| formula | symmetry | method | remark | magnetic moment [μB/atom] |
|---|---|---|---|---|
| ScZr₃ | #221 | r²SCAN+rVV10 | - | 0.00 |
| Ti₃Sn₂O₁₀ | #113 | r²SCAN | - | 0.00 |
| AgInS₂ | #115 | HSE | - | 0.00 |
| Ca₃IrSi₃ | #63 | r²SCAN | - | 0.00 |
| Y₆OsO₁₂ | #148 | r²SCAN | the magnetic order is undecided | 0.11 |
| Ga(NH₃)₂F₃ | #12 | r²SCAN+D4 | - | 0.00 |
| OsSbTe | P21/c | r²SCAN+rVV10 | - | 0.00 |
| HgGeS | #11 | r²SCAN+rVV10 | - | 0.00 |
| LiSnCl3 | R3c | HSE | - | 0.00 |
| double perovskite Ba₂InSbO₆ | - | HSE | - | 0.00 |
| Ir₃Zn₅ | #65 | r²SCAN | - | 0.00 |
| Cu2CdGeSe2S2 | Pmn21 | r²SCAN | - | 0.00 |
| Y4As3S | I4/mmm | r²SCAN+rVV10 | - | 0.00 |
| Sr₃Pt₄Cd₇ | #71 | r²SCAN | - | 0.00 |
| Nb2AuAl3 | P4/mmm | rev-vdW-DF2 | - | 0.00 |
| Zr₃GeO₈ | #121 | r²SCAN+rVV10 | - | 0.00 |
| KNa8In4 | I4/mmm | r²SCAN | - | 0.00 |
| Fe8Si | C2/m | r²SCAN | - | 2.25 |
| W2NiB2 | Immm | r²SCAN | - | 0.00 |
| Ni7PtGe8 | P-1 | r²SCAN | - | 0.00 |
| MgFeGe | #129 | r²SCAN | - | 0.84 |
| alpha-Th | - | r²SCAN | - | 0.00 |
| ZnAlPS | Pmn21 | HSE | - | 0.00 |
| LiTiO(PO4) | Pnma | r²SCAN+U | - | 0.00 |